Q: What does HSE06 give for the neutral point defect V<sub>In</sub> in rhombohedral Sn<sub>2</sub>In<sub>2</sub>AuSb (space group R-3m, #166) (24 atoms/cell) (remark: doubtful)?
A: The mean density of states in a window of roughly ±0.4 eV centred on E<sub>F</sub> is 0.416 states/eV per atom.

Q: What does r2SCAN give for monoclinic RuNb<sub>2</sub>Ta<sub>2</sub> (space group C2/m, #12)?
A: The average volume per atom is 16.9 Å3/atom.

Task: estimate the PBEsol result for the (100) surface of Nb3Al8 (space group C2/m) (9.2 Å film).
Answer: mean density of states in a window of roughly ±0.2 eV centred on E<sub>F</sub> 0.500 states/eV per atom

Q: What does HSE06 give for the point defect As<sub>P</sub> (site 7 of 7) in monoclinic Al<sub>3</sub>In<sub>5</sub>P<sub>7</sub>Sb (space group Pm, #6) (site fraction 1/14)?
A: The calculated widest band gap in the vicinity of the Fermi level is 1.431 eV and the calculated E<sub>gap</sub> (HOMO-LUMO) is 1.431 eV.

Task: estimate the r2SCAN result for monoclinic TiZr<sub>2</sub>HfN<sub>4</sub> (space group C2/m, #12).
Answer: shortest interatomic distance 2.199 Å

Q: What does r²SCANh give for the point defect Al<sub>B</sub> in rhombohedral MnB<sub>2</sub>TiO<sub>6</sub> (space group R-3, #148) (x_Al = 7.14%)?
A: The calculated widest band gap in the vicinity of the Fermi level is 2.849 eV, the calculated E<sub>gap</sub> (HOMO-LUMO) is 2.849 eV, the total spin magnetic moment of the cell is 35 Bohr magnetons and the highest spin magnetic moment among all atomic sites is 4.470 Bohr magnetons.

Task: estimate the HSE06 result for the point defect Al<sub>Ga</sub> (site 3 of 3) in tetragonal Ga<sub>5</sub>InSb<sub>6</sub> (space group P-4m2, #115) (site fraction 1/10).
Answer: calculated widest band gap in the vicinity of the Fermi level 0.693 eV and calculated E<sub>gap</sub> (HOMO-LUMO) 0.693 eV

Task: estimate the HSE06 result for the (11-20) surface of rhombohedral ZnYAsO (space group R-3m, #166) (7.8 Å slab).
Answer: VBM depth below vacuum 4.49 eV

Q: What does HSE12 give for the (100) surface of Ag2CdGeS4 (space group I-42m) (8.4 Å film)?
A: The electron affinity is 5.07 eV.

Task: estimate the HSE06 result for the (10-10) surface of Hf3Rh2NiGa3 (space group P-62m) (12.3 Å film).
Answer: mean density of states in a window of roughly ±0.2 eV centred on E<sub>F</sub> 0.388 states/eV per atom

Task: estimate the optB86b-vdW result for the (11-20) surface of hexagonal Al<sub>3</sub>Rh (space group P6<sub>3</sub>/mmc, #194) (10.6 Å slab).
Answer: E<sub>vac</sub> − E<sub>F</sub> 4.65 eV

Task: estimate the PBEsol result for Al3B3N3Sb2P (space group P31m).
Answer: enthalpy of mixing ΔH<sub>mix</sub> from the P3m1 end members AlBNP and AlBNSb -3.763 meV/atom

Q: What does HSE06 give for the point defect Ge<sub>As</sub> in tetragonal SnCu<sub>5</sub>As (space group P4/mmm, #123) (site fraction 1/4)?
A: The ΔE<sub>sub</sub> is 0.43 eV.

Task: estimate the optPBE-vdW result for the point defect Ga<sub>As</sub> in tetragonal IrHf<sub>4</sub>As (space group P4/mcc, #124) (site fraction 1/4).
Answer: mean density of states in a window of roughly ±0.4 eV centred on E<sub>F</sub> 0.918 states/eV per atom

Task: estimate the PBEsol result for the (110) surface of cubic GaNiCoHf (space group F-43m, #216) (4.2 Å slab) (remark: doubtful).
Answer: mean density of states in a window of roughly ±0.2 eV centred on E<sub>F</sub> 0.794 states/eV per atom

Task: estimate the vdW-DF2 result for the (010) surface of HfTiGe4 (space group Amm2) (3.7 Å film) (remark: doubtful: it includes the strain energy of another functional's geometry).
Answer: E<sub>surf</sub> 0.97 J m-2